Calculated properties

Calculations on the reaction 1/2 H2(g) → H(surface) on H/Ag(111) with 3.5 H atoms nm⁻² adsorbed on the originally clean surface (0.86 nm² surface cell) with rev-vdW-DF2//r2SCAN+rVV10 (remark: r2SCAN+rVV10 missed its lab check) yield a mean reaction energy (from zero up to this coverage) of 0.18 eV and a mean reaction energy (from 1.2 per nm² up to this coverage) of 0.16 eV.
Calculations on the reaction H2(g) + Cl* → H* + HCl(g) (exchange with a surface group; the molecule's H atom bonds to the surface group's Cl atom, and the rest of the molecule stays on the surface) at a surface Ga atom on otherwise unpassivated GaN(10-10) surface (neighbouring N capped by H, 1.32 nm² simulation cell) with r2SCAN+rVV10 (remark: the saddle covers only part of the step) yield a zero-point correction to the activation barrier (from the adsorbed state) of -0.05 eV and a zero-point correction to the transition-state energy (relative to the separated reactants) of 0.06 eV.
With LAK on r2SCAN geometries, we obtain for an In atom (with a share of the trapped electrons; neighbours O at 2.03, 2.13, 2.13, 2.30 and 2.40 Å; nearest metal In at 2.90 Å; 2.17 Å from the defect) at an O vacancy (charge 0; the missing O was bonded to 4 In; nearest metals In at 2.0 Å, In at 2.1 Å, In at 2.2 Å, In at 2.6 Å and Ga at 3.5 Å) in amorphous In-Ga-Zn-O (In:Ga:Zn = 3:1:2) (remark: such values missed their lab check, which had only other elements; a learned potential made the glass; includes a lasting rearrangement of the glass) a quadrupole coupling C_Q of ¹¹⁵In of 299 MHz and a field-gradient asymmetry η of 0.60.
With RPBE on r2SCAN geometries, we obtain for Mg in solid solution in Ta4N5 (tantalum nitride) (space group I4/m, No. 87) (chemical-potential range limited by precipitation of the pure elements or by vacancies forming spontaneously, without other compounds as competing phases) (remark: not checked against measurements; this route is in doubt) an equilibrium activation energy of diffusion as an interstitial, from its most stable site (Ta-rich) of 4.38 eV and an equilibrium activation energy of diffusion as an interstitial, from its most stable site (N-rich) of 6.02 eV.
With rev-vdW-DF2, we obtain for N2O on PF3-precovered Rh(111) (3.0 PF3/nm²) (surface cell area 1.01 nm²) (remark: this method missed its lab check on clean surfaces) an adsorption energy (negative if bound) of -0.53 eV and a change in adsorption energy from the clean surface (positive if weaker) of 0.07 eV.
Calculations on a Mo interstitial (Mo_i) in ordered Ga0.5Al0.5Sb (space group P-4m2, No. 115) (atomically ordered alloy) with HSE06 hybrid DFT (remark: a lower state may be missing; this method missed its lab check) yield a lowest stable charge of 0.00 e.
Calculations on an O atom (bonded to 1 In and 2 Zn; 3.54 Å from the defect) at an O vacancy holding one H (charge -1; as H on metal; the missing O was bonded to 3 Ga; nearest metals Ga at 1.7 Å, Ga at 2.0 Å, Ga at 2.2 Å, Ga at 3.0 Å and Zn at 3.3 Å) in a-InGaZnO4 cooled at a rate of 3 × 10¹² K/s with r2SCAN meta-GGA (remark: not checked against measurements; a learned potential made the glass; metals trap two of the electrons, and in HSE06 such forms are almost never as stable as charge +1; without the cell's charged background, about 0.2 eV higher per unit of positive charge; with the core hole its sign may differ) yield an initial-state O 1s binding-energy shift (relative to its element's mean in the defect-free film) of -0.95 eV and an initial-state O 1s binding-energy shift (relative to the same atom without the defect) of -0.02 eV.
Calculations on an ordered monolayer of the phosphonic acid C4H11O3P (R-PO(OH)2 → RPO3H* + ½ H2, R = butyl) on pristine (111) facet of Al (2-molecule cell, 4.15 molecules/nm²) with BEEF-vdW on rev-vdW-DF2 geometries (remark: not checked against measurements; a thicker slab binds a little more weakly) yield a reaction energy per molecule (from the uncoated surface and the gas, negative if favourable) of -2.48 eV.
Calculations on the Nb-In pair (NbHf–InHf) in baddeleyite-type hafnium oxide (most stable geometry for each charge state) with HSEsol (remark: not checked against measurements) yield a relaxation volume (charge +1, Fermi level at the valence band top) of -1.3 Å³ and a relaxation volume (charge +1, Fermi level at the conduction band bottom) of 0.5 Å³.
With r2SCAN meta-GGA, we obtain for an In atom (bonded to 6 O at 2.07 to 2.63 Å) in amorphous In-Zn mixed oxide with a molar In-to-Zn ratio of 5:1 (quenched, defect-free, sample ID 5) (remark: such values missed their lab check, which had only other elements; a learned potential made the glass) a quadrupole coupling C_Q of ¹¹⁵In of -201 MHz and a field-gradient asymmetry η of 0.81.
Calculations on an In atom (neighbours O at 1.99, 2.06, 2.18, 2.29 and 2.61 Å; nearest metal In at 3.16 Å; 2.46 Å from the defect) at an O vacancy (charge +2; the missing O was bonded to 3 In; nearest metals In at 2.2 Å, In at 2.5 Å, In at 3.1 Å, Ga at 3.5 Å and In at 3.5 Å) in amorphous In-Ga-Zn oxide (In:Ga:Zn = 3:1:1) with r2SCAN ΔSCF (remark: not checked against measurements; a learned potential made the glass; without the cell's charged background, about 0.2 eV higher per unit of positive charge) yield a core-level In 3d binding-energy shift (relative to its element's mean in the defect-free film) of 0.80 eV.
With HSE06 on r2SCAN geometries, we obtain for an O atom (bonded to 1 In, 1 Ga and 1 Zn; 2.68 Å from the defect) at an O vacancy holding one H (charge +1; as H on metal; the missing O was bonded to 1 In, 1 Ga and 2 Zn; nearest metals Zn at 1.9 Å, Zn at 1.9 Å, In at 2.2 Å, Ga at 2.5 Å and Ga at 3.6 Å) in amorphous In-Ga-Zn-O (In:Ga:Zn = 1:4:1) (remark: such values missed their lab check; a learned potential made the glass) a quadrupole coupling C_Q of ¹⁷O of 4.44 MHz.
Calculations on S on O's site near the interface of amorphous HfO2 on monolayer WS2 (0.7 Å into the amorphous HfO2 from interface 1, at a site bonded to 2 Hf) with TASK (remark: one site in one model; not converged with the cell's size; the same calculation in HSE06 missed its lab check) yield an effective correlation energy U (charge +1) of -0.81 eV.
Calculations on a recoiling N atom in BN (space group F-43m) (bonded to 4 B, 184-atom cell at 0 K, kicked along [0.75 0.4 1], 54° from pointing at a bonded neighbour, on a line that passes 0.9 Å from the N atom 2.4 Å ahead, one trajectory after a recoil of 32.6 eV) with r2SCAN molecular dynamics yield a potential energy over the perfect crystal's (at 27.35 fs) of 25.66 eV, a potential energy over the perfect crystal's (at 38.51 fs) of 25.31 eV, a potential energy over the perfect crystal's (at 58.91 fs) of 22.56 eV, a potential energy over the perfect crystal's (at 86.69 fs) of 23.02 eV and a potential energy over the perfect crystal's (at 130.15 fs) of 20.95 eV.
Calculations on a Co interstitial (Co_i) in GaAs (gallium arsenide) (charge +1, spin 1, about Td symmetry, nucleus: Ga with 4 As at 2.45 to 2.46 Å, 8.39 Å from the atom with the most spin, mean of 24 alike) with DD-PBE0 on HSE06 geometries (remark: the isotropic part lacks core polarization) yield an isotropic ⁶⁹Ga hyperfine coupling a of 1.36 MHz and an axial ⁶⁹Ga hyperfine coupling b (A∥ = a + 2b) of 0.10 MHz.
With optB88-vdW//rev-vdW-DF2, we obtain for N2 on NH-precovered Ir(211) (9.1 NH/nm²) (surface cell area 1.09 nm²) (remark: the same calculation in rev-vdW-DF2 missed its lab check on clean surfaces; the layer rearranges into a higher form than its reference, and a lower one may exist) an adsorption energy (negative if bound) of -0.36 eV and a change in adsorption energy from the clean surface (positive if weaker) of 0.59 eV.
Calculations on a (0001) slab in vacuum with 7 cation layers cleaved from bulk wurtzite GaN (space group P6_3mc) (2×2 supercell, 3 × (OH⁻ on the +P face, H⁺ on the −P face), 1 Y_Ga per 35 Å² cell in the middle layers) with PBEsol on r2SCAN+rVV10 geometries (remark: not checked against measurements) yield a solution energy (taking up rock-salt YN and giving off wurtzite GaN) of 1.922 eV per Y.
With r2SCAN on HSE06 geometries, we obtain for Ge on Al's site next to Sc on Al's site in wurtzite AlN (space group P63mc) (charge 0, spin 1/2, about C1 symmetry, nucleus: Ge with 4 N at 1.89 to 1.97 Å, part of the defect and with the most spin) (remark: this charge is never the stable one) a quadrupole coupling eQVzz/h of ⁷³Ge of -16.4 MHz and a net spin on the atom (in its Voronoi cell) of 0.236 electrons.
With rev-vdW-DF2, we obtain for SiBr2I2 adsorbed on the (110) facet of Mo5Si3 with Si as the terminating layer a zero-point energy change on adsorption of 0 eV, a net Bader charge on the adsorbate of -0.58 e, a work function change on adsorption (one adsorbate per 1.01 nm²) of -0.09 eV and a highest harmonic wavenumber of the adsorbate of 363 cm-1.
Calculations on the reaction RuO(C6H6)* → Ru(C6H6)* + O* on Ru(0001) with harmonic transition-state theory on r2SCAN+rVV10//rev-vdW-DF2 (remark: the same calculation in rev-vdW-DF2 missed its lab check on barriers; an adsorbate's ring lies on the surface, and has nearly left its metal) yield a log10 of the forward rate constant in s⁻¹ (200 °C) of 9.1, a log10 of the forward rate constant in s⁻¹ (300 °C) of 9.9 and a log10 of the forward rate constant in s⁻¹ (400 °C) of 10.5.
Calculations on a Rh dopant on a Ga site (RhGa) in beta-gallium oxide (charge +2, spin 1, on the Ga site with 6 O at a mean 2.00 Å, about Cs symmetry, nucleus: O with 1 Rh at 1.91 Å and 2 Ga at 1.91 to 2.05 Å, 1.91 Å from the atom with the most spin, mean of 2 alike) with DD-PBE0 on HSE06 geometries yield an isotropic ¹⁷O hyperfine coupling a of -14.0 MHz, an axial ¹⁷O hyperfine coupling b (A∥ = a + 2b) of -21.3 MHz, a quadrupole coupling eQVzz/h of ¹⁷O of -4.13 MHz and a net spin on the atom (in its Voronoi cell) of 0.248 electrons.
Calculations on the band of the bend of CH bonded to two C and Ru (the 2nd highest in wavenumber of 6 such; one mode per cell) at the reacting site after the step O-H* + RuCpEt(CO)2 → O-Ru(C5H5)(CO)2* + C2H6 on hydroxylated α-cristobalite SiO2(101) (single silanols, 4.9 OH/nm²) (cell area 1.6 nm²) with r2SCAN+rVV10 (remark: not checked against measurements; the product may have lower forms) yield an infrared intensity (per cell, field normal to the surface) of 0.0 km/mol.
Calculations on ZnEt2 adsorbed on bare 4H-SiC(11-20) (coverage 0.93 per nm², intact) with r2SCAN+rVV10 (remark: at best metastable, as a reacted form is lower in r2SCAN+rVV10) yield a shortest bond from adsorbate Zn to surface Si of 2.57 Å, a shortest bond from adsorbate C to surface Si of 2.01 Å, a shortest bond from adsorbate Zn to surface C of 2.03 Å, a largest change in Zn-C bond length on adsorption of 0.341 Å and a largest change in C-H bond length on adsorption of 0.028 Å.
With RPBE, we obtain for Ni substituting for Al at the Σ5 (310)[001] symmetric tilt grain boundary in L12 Al3Sc (0.95 solute atoms per nm²) (remark: not checked against measurements) a segregation energy from the same sort of site in bulk Al3Sc (negative if bound) (most stable site) of -0.98 eV.